Simulation summary

Crystal, Space group, Case, experiment, Method, Bulk elastic modulus [GPa]
SnGeS4, No. 112, keeping the SnGeSe4 lattice, -, DFT (PBEsol), 13
MgPbSnTe3, P3m1, -, -, MACE-MPA-0 (machine-learned potential), 40
BaSrMnZn2As2O2, No. 107, -, -, MACE-MPA-0 (machine-learned potential), 66
ZrNb3CrN5, No. 160, -, -, MACE-MPA-0 (machine-learned potential), 280
LiLa2AgO2S2, No. 115, -, -, SevenNet-l3i5 (machine-learned potential), 71
B1 gallium(III) arsenide, -, -, GaAs (F-43m): bulk modulus = 75.5 GPa, HSEsol+SOC, 91
Ni4Ag5Cu, P4/mmm, -, -, DFT (PBEsol), 157
CaRu2BSi2, No. 123, -, -, PET-OMAD-S (machine-learned potential), 151
Zr4B2SbS, P-6m2, -, -, DFT (PBEsol), 140
NbCr3C4, Pm-3m, -, -, PET-OMat-S (machine-learned potential), 177
Ru6Ga5P, No. 71, -, -, DFT (PBEsol), 232
Cu2HgSnSe4, I-4, -, -, PET-MAD-S 1.6 (machine-learned potential), 57